First-principles data

| compound | symmetry | method | calculated energy band gap [eV] |
|---|---|---|---|
| SrSbAs | P3m1 | HSEsol | 0.00 |